Simulation summary

1. ZnBa2O2F2 (space group I4/mmm), (001) facet, top layer F, then Ba, from the bulk band edges: DFT-r2SCAN electron affinity χ 0.27 eV
2. Co2TbSi2 (space group I4/mmm), (101) facet, top layer Si, then Co: DFT-r2SCAN E_vac − E_F 4.91 eV